Within DFT (r2SCAN), TmMnGe (No. 62) is found to have a density of 8.58 g/cm³, an energy above competing phases of -17 meV/atom and a states at Fermi level of 0.56 per eV per atom.

Within DFT (r2SCAN), LaPt2Be (No. 63) is found to have a density of 12.15 g/cm³, a cohesive energy of 5.87 eV/atom and a states at Fermi level of 0.441 per eV per atom.